W2Mo (space group I4/mmm) was studied in DFT-r2SCAN, where its electronic density of states near the Fermi level (within about 0.2 eV) equals 0.463 states/eV per atom and its Fermi-surface average of vF equals 7.618 10⁵ m/s.
a (100)-oriented In3P2As surface (space group Imm2, #44) (8.4-Å-thick slab) was studied in DFT-r2SCAN, where its VBM depth below vacuum equals 5.35 eV.
Within DFT (LDA), Si_C^0 in Si2CGe (space group P3m1, #156) (36 atoms per supercell, pure elements as reference) is found to have an E_f of -0.70 eV.
A neutral Ga interstitial in chalcopyrite CuGaS2 (space group I-42d) (32-atom cell, from the pure elements) was studied in LAK (remark: doubtful: it includes the strain energy of another functional's geometry), where its E_f equals 4.96 eV.
Within HSE06@PBE, a (010)-oriented ordered Ge0.5Si0.5O2 surface (space group Cc, #9) (13.3-Å-thick slab) is found to have a VBM depth below vacuum of 8.85 eV.
Cs3CuO (space group P63/mmc, #194) was studied in DFT-PBEsol, where its formation enthalpy equals -0.45 eV atom⁻¹.
Within DFT-r2SCAN, a neutral O interstitial in YAl2 (space group Fd-3m) (48-atom cell, Y-rich) is found to have an E_f of -3.79 eV.
Zn substituting for Ni in PtNiCu6 (space group P4/mmm) (1 in 4) was studied in SevenNet-l3i5 (machine-learned potential), where its substitution energy equals -0.38 eV.
Within SevenNet-l3i5 (machine-learned potential), a (110)-oriented AlTaO4 surface (space group I41md, #109) (4.6-Å-thick slab) is found to have a surface energy σ of 0.96 J m⁻².
MnCoP (space group Pnma) was studied in DFT-r2SCAN, where its electronic density of states near the Fermi level (within about 0.4 eV) equals 0.332 states/eV per atom, its electron spin polarization in an energy window around EF equals -28.00 % and its highest spin moment of any atom equals 3.088 μB.
Va_Ti^0 in h-TiAl2 (36-atom simulation cell) was studied in DFT-PBE, where its electronic density of states near the Fermi level (within about 0.4 eV) equals 0.521 states/eV per atom.
Within DFT-r2SCAN, a (110)-oriented Ge-I surface (slab thickness 14.3 Å, H-passivated) is found to have a calculated energy gap of 0.81 eV.
VSnS3Se (space group P21/m, #11) was studied in DFT-PBE, where its magnetic moment per atom equals 0.14 μB per atom.
Va_Sn^0 (site 2 of 2) in ordered Ge0.75Sn0.25 (space group P3m1, #156) (32-atom simulation cell) was studied in DFT-PBE, where its electronic density of states near the Fermi level (within about 0.4 eV) equals 0.252 states/eV per atom.
Within DFT-r2SCAN, the (001) surface of IrSi (space group P213) (9.5 Å film) is found to have a mean nearest-neighbour distance of 2.420 Å, an extent of the slab's atomic coordinates along the surface normal of 7.665 Å and a minimum interatomic distance of 2.386 Å.
ordered K0.5Rb0.5H (space group P4/mmm, #123) was studied in DFT-PBE, where its calculated energy gap equals 2.82 eV.
H4CoO2Cl2 (space group C2/m) was studied in TPSS, where its highest spin moment of any atom equals 2.591 μB. As measured, H4CoO2Cl2 (C2/m) has an ordered moment of 3.3 μB (for Co).
The (110) surface of TiVSi4 (space group F222) (6.1 Å film) was studied in DFT-PBE, where its electronic density of states near the Fermi level (within about 0.2 eV) equals 0.870 states/eV per atom.
Within DFT-r2SCAN, In3Al2GaP3As3 (space group Cm, #8) is found to have a calculated energy gap of 1.52 eV.
C_i^0 in Ti5Ge3 (space group P63/mcm, #193) (32-site supercell, μ_Ti at the Ti-rich limit) was studied in SevenNet-0 (machine-learned potential), where its E_f equals -2.15 eV.
a (100)-oriented Ni2Cu5 surface (space group C2/m, #12) (4.1-Å-thick slab) was studied in DFT-PBEsol, where its mean nearest-neighbour distance equals 2.403 Å, its extent of the slab's atomic coordinates along the surface normal equals 3.367 Å and its minimum interatomic distance equals 2.361 Å.
a (001)-oriented FeSi-type MnSi surface (6.8-Å-thick slab) was studied in DFT-PBE, where its electron work function equals 4.29 eV.
ordered Ba0.5Sr0.5HfO3 (space group I-42m, #121) was studied in LAK (remark: doubtful: it includes the strain energy of another functional's geometry), where its formation enthalpy equals -3.73 eV atom⁻¹.
Within MACE-MPA-0 (machine-learned potential), a (101)-oriented θ-Al2Cu surface (7.5-Å-thick slab) is found to have a surface energy σ of 1.04 J m⁻².